Computed values

formula  symmetry  case  theory  result
NaNd2OsO6  P21/c  -  r2SCAN  E_form -2.6 eV atom⁻¹
ZnBe₃Se₄  #215  p-type conduction  r2SCAN with spin–orbit coupling  maximum power factor per unit relaxation time (PF/τ) at room temperature 7.7 ×10¹⁰ W/(m K² s); maximum power factor per unit relaxation time (PF/τ) at 600 K 28 ×10¹⁰ W/(m K² s); maximum power factor per unit relaxation time (PF/τ) at 900 K 58 ×10¹⁰ W/(m K² s)